Computed values

Crystal; Symmetry; System; lab value; Method; Result
calcium chloride iodide; P3m1; -; -; DFT-HSE06; theoretical energy band gap 5.0 eV
SbBr3; R3c; -; -; r2SCAN+D3, averaged at 300 K; average hole effective mass 0.614 m₀
BaW2P2; Amm2; -; -; DFT-PBE; formation energy -0.6 eV/atom
LaCuMgSe3; Cmcm; -; -; r2SCAN+rVV10; "theoretical density 5.93 g cm⁻³; cohesion energy 4.56 eV/atom"
TaMoTc2; Fm-3m; -; -; DFT-r2SCAN; magnetic moment 0.0 μB per atom
Ac2IrTl4In4; P4/mmm; -; -; DFT-PBEsol; "logarithmic average phonon frequency ω_log 6.4 meV; λ_L (clean limit) 56 nm; superconducting coherence length in the clean limit 3472 nm; product λ⟨ω²⟩ of EPC constant and mean square phonon frequency 30 meV²"
RbIn(OH)4; C2; -; -; DFT-r2SCAN; volume 11 Å3/atom
ZrTi2S6; R-3; -; -; r2SCAN, of the electrons alone, at long wavelengths; "n_max − n_min 1.238; n 3.496"
Rb4Au3Br; Im-3m; -; -; r2SCAN+rVV10 with independent particles and r2SCAN+rVV10's gap; "IPA optical dielectric constant 5.56; polarization anisotropy of the absorption onset 0.00 eV"
gallium phosphide; -; -; band gap = 2.25 eV (zincblende, indirect); GW (G0W0@r2SCAN); theoretical energy band gap 2.4 eV
Cu2Ge; P4/nmm; -; -; DFT-r2SCAN; formation energy 0.1 eV/atom
C15 YPt2; -; compare: structure; -; RPBE against the same structure; DFT-RPBE total energy minus that of the lower structure reported for this attempt 44 meV per atom